Computed values

compound & symmetry & theory & formation energy from the elements [eV per atom] \\
\hline
CaGd$_2$Al$_4$SiO$_{12}$ & I4$_1$/acd & r2SCAN & -3.45 \\
Ca2Al2Sn2O9 & Pbcn & HSE06 & -2.61 \\
6H-BaGeO3 & P63/mmc & r2SCAN & -2.38 \\
Al$_7$Sb$_2$Te$_8$ & C2 & r2SCAN+rVV10 & -0.43 \\
CuNi14CoTh16N32 & I4 & r2SCAN & -1.06 \\
HfTiC & F-43m & r2SCAN & -0.73 \\
Cu$_3$Ti$_4$Te$_8$ & P-3m1 & r2SCAN & -0.54 \\
CaPb$_2$Bi$_2$ & R-3m & r2SCAN & -0.39 \\
Ir$_3$ZnGa$_2$ & P-3m1 & revTPSS & -0.44 \\
CuVS$_3$ & Pnma & r2SCANh & -0.74 \\
gallium monofluoride (GaF) & Fm-3m & r2SCAN & -1.37 \\
Sm$_6$Ge$_3$Se$_{14}$ & P3 & r2SCAN+rVV10 & -1.55 \\
K$_4$Na$_{14}$Ba$_9$O$_{18}$ & P-3m1 & r2SCAN+rVV10 & -1.92 \\
In$_{32}$BiP$_{31}$ & P-43m & r2SCAN+rVV10 & -0.33 \\
Sc$_3$Si$_2$S & Pmma & r2SCAN & -1.09 \\
Sr$_3$SnSe$_4$ & I-43m & r2SCAN & -1.86 \\
MgCd3Te4 & Pmn21 & r2SCAN & -0.69 \\
Li$_3$FeAl$_2$O$_6$ & C2/m & r2SCAN+U & -2.65 \\
CaOs2B2 & Fddd & r2SCAN & -0.30 \\
CsTi6GaSi9Te2 & P-4m2 & r2SCAN+rVV10 & -0.65 \\
Rh2Bi & P63/mmc & r2SCAN+rVV10 & 0.04 \\
Ra2CePtO6 & P-3m1 & r2SCAN+U & -2.60 \\
Cu2GeTeS2 & Imm2 & HSE06 & -0.35 \\
Cu$_6$TeS$_2$ & P1 & r2SCAN+rVV10 & -0.09 \\